Computed values

| formula | system | functional | remark | binding energy of the reactant on the surface before reaction (negative if bound) [eV] | energy change from the separated reactants to the product [eV] |
|---|---|---|---|---|---|
| dimer-reconstructed Si(100)-(2×1) surface with each dimer atom capped by one H | etch step (*Ge)(*Si)(*SiH)SiH + H2O2(g) → (*Si)(*SiH)SiH(OH) + *Ge(OH) (H2O2 breaking the Si-Ge back bond; Ge in place of one of the site's Si neighbours), surface area of 1.18 nm² per cell | rev-vdW-DF2//r2SCAN+rVV10 | not checked against measurements | -0.27 | -3.40 |
| am-SiO2 with 4.1 F per nm² of surface | etch step (*O)2SiF2 + F(g) → (*O)SiF3 + *O• (F• breaking the Si-O back bond, from the Si side), Si site with initial d(Si–F) = 1.56, 1.58 Å and d(Si–O) = 1.60, 1.61 Å, 1.45 nm² supercell | rev-vdW-DF2//r2SCAN+rVV10 | not checked against measurements; one patch of a glass that a learned potential made; one site of one small amorphous model; the surface is metastable, as it has a lower form | -0.15 | -1.01 |